- amorphous SiO2 with 4.1 OH per nm², bis(acetylacetonato)dicarbonylruthenium adsorbed on a full inhibitor layer of acetic acid (bound by AcOH + OH* → C2H3O2* + H2O; 3.4 per nm²), 1.45 nm² cell, gas at 10 Pa: transition-state theory on r2SCAN+rVV10 (remark: not checked against measurements; crowded by its periodic images; one patch of a glass that a learned potential made; the slab has a lower form; with estimated vibrations) log10 of the fractional coverage of physisorbed or chemisorbed intact molecules in equilibrium with the gas at 250 °C, not counting reactions -5.5